Computed values

Calculations on FePtCo2Pd8 (Pm) with HSE06 yield a net magnetization of 0.86 μ_B/atom.